Formula  Symmetry  System  Functional  Remark  Ionization energy [eV]
HgZn3S3Te  P3m1  (11-20) surface, 10.0 Å film  EV93  -  4.96
silicon monotelluride  -  2D slab  r²SCAN+D3(BJ)-ATM  -  4.62
Mg2CdO3  Cc  (010) surface, 10.1 Å film  r²SCAN+D3(BJ)-ATM  -  5.67
Cd2MgTe3(110) slab  Cmc2_1  9.0 Å film  DFT (r2SCAN)  -  5.85
Nb2Mg2O7(110) slab  C2/m  5.2 Å film  DFT (PBEsol)  -  7.24
Cd5Se3Te2  R3m  (010) surface, 4.4 Å film  hybrid DFT (HSE06)  -  6.11
ReSrO3(110) slab  C2/m  15.6 Å film  DFT (PBEsol)  -  3.45
magnesium telluride  -  (010) surface slab, about 14 Å thick, with S for the outermost Te  HSE12  -  6.05
Ca2N2S(010) slab  C2/c  3.9 Å film  DFT (r2SCAN)  -  3.03
Mo3S2Se4  -  point defect V_Se⁰ (site 1 of 4) in a sheet, 27-atom cell  r²SCAN+D3(BJ)-ATM  doubtful  5.52
4H-Ge  P63/mmc  (10-11) surface, 4.2 Å film, hydrogen-capped  WC  -  4.86
AcLaS4  Cm  (010) surface, 10.3 Å film  hybrid DFT (HSE06)  -  5.31
Cu2CdGeSSe3  Cm  (010) surface, 4.0 Å film  HSEsol  -  6.27
GaCdAsS(11-20) slab  R3m  4.0 Å film  hybrid DFT (HSE06)  -  6.18
GaInSSe(100) slab  Pmn2_1  3.9 Å film  DFT (r2SCAN)  -  5.98
MgZnTe2  -  (110) film, about 11 Å thick  HISS  -  6.30